Calculated properties

When SrSe (Fm-3m) is measured, the optical gap is 3.73 eV (NaCl type, 300 K, absorption edge).
Task: estimate the PBE result for rock-salt SrSe.
Answer: calculated band-gap energy 2.2 eV

Q: What does revPBE give for SiO2 [#141] (+4.5% (100) biaxial strain, out-of-plane dimension fixed)?
A: The energy relative to the unstrained structure is 51.38 meV/atom and the avg. in-plane stress (+ = tension) is 18.57 GPa.

Q: What does r2SCAN give for FeB-type PtY [#62] (uniaxial strain ∥ [001]: -1.2%)?
A: The lattice parameter a is 7.087 Å, the unit-cell edge length b is 4.522 Å, the lattice parameter c is 5.497 Å, the density ρ is 10.71 g/cm3, the ⟨d_NN⟩ is 2.860 Å and the minimum first-shell distance around Pt is 2.860 Å.

Task: estimate the LAK result for PrRu3B2 [P6/mmm].
Answer: total magnetic moment per atom 0.3 μB per atom

Task: estimate the PBE result for AgAu3Se2 [R-3m].
Answer: atomic volume 21 Å³ per atom

Task: estimate the GFN1-xTB (tight binding) result for ordered In0.5Ga0.5P [#156] (biaxially strained by -1.6% in the (0001) plane).
Answer: atomic volume 24 Å³ per atom

Q: What does TPSS give for ordered LiTa0.5Nb0.5O3 [#146] (remark: doubtful: it includes the strain energy of another functional's geometry)?
A: The E_f is -2.7 eV atom⁻¹.

Task: estimate the PBE result for VTi2Zr2N5 [#166] (biaxially strained by -0.8% in the (0001) plane).
Answer: atomic volume 10 Å³ per atom